Calculated properties

gaseous GaC9H23N2, the monomer of Ga2(tBu)4(CH5N2)2 (CH5N2 has SMILES C[N-]N) (from the crystal with space group P21/c, 2 formula units per primitive cell, hypothetical packing copied from the Al analogue, an ordered model of a disordered crystal) was studied in rev-vdW-DF2, where its dipole moment equals 1.49 D and its lowest harmonic wavenumber equals 21 cm-1.
Within ωB97X-D3(BJ), gaseous W(OH)BrCl4 is found to have a dipole moment of 2.03 D.
gaseous Al(hmds)2(C7H13N)H (C7H13N has SMILES C1CN2CCC1CC2) (from the crystal with space group P-1, 2 formula units per primitive cell, hypothetical packing copied from the Ga analogue) was studied in rev-vdW-DF2, where its dipole moment equals 5.83 D, its lowest harmonic wavenumber equals 37 cm-1 and its mean Al-N bond length equals 1.931 Å.
gaseous Y(ptac)3(bipy) (corresponding to a hypothetical crystal of space group P-1 with a primitive cell of 2 formula units, packed as in the Er analogue) was studied in rev-vdW-DF2, where its dipole moment equals 13.67 D, its mean Y-O bond length equals 2.314 Å and its mean Y-N bond length equals 2.548 Å.
gaseous WH(SH)(CO)5 was studied in ωB97X-D3(BJ), where its dipole moment equals 1.80 D.
gaseous Cr(C9H21OSi)4 (C9H21OSi has SMILES CC(C)(C)[Si](C)([O-])C(C)(C)C) (from the crystal with space group C2/c, 2 formula units per primitive cell, an ordered model of a disordered crystal) was studied in rev-vdW-DF2, where its dipole moment equals 0.33 D and its mean Cr-O bond length equals 1.773 Å.
Within ωB97X-D3(BJ), gaseous NiClI is found to have a dipole moment of 0.89 D.
gaseous Rh(OOH)Cl2 was studied in ωB97X-D3(BJ) (remark: a ground state's spin is unsure), where its dipole moment equals 3.31 D.